zinc-blende GaAs [F-43m], As on Ga's site next to Be on Ga's site, charge 0, spin 1/2, about Cs symmetry, nucleus: As with 1 Be at 2.29 Å, 2 Ga at 2.47 Å and 1 As at 2.54 Å, 4.31 Å from the atom with the most spin by HSE06 => eQV_zz/h at the ⁷⁵As nucleus 154 MHz, EFG asymmetry parameter η 0.55, spin density integrated over the atom's Voronoi cell 0.177 electrons, s-orbital spin population in the atom's PAW sphere 0.006 electrons, l = 1 component of the spin population in the atom's PAW sphere 0.093 electrons